Computed values

PET-MAD-S 1.6 (machine-learned potential) run on Ga4NPAs2 in P-42m finished: softest optical mode frequency at q = 0 (negative if unstable) = 90.82 cm⁻¹
r2SCAN run on Ti2NiAu in P4mm, -2.4% biaxial strain in the (100) plane finished: softest optical mode frequency at q = 0 (negative if unstable) = 126.2 cm⁻¹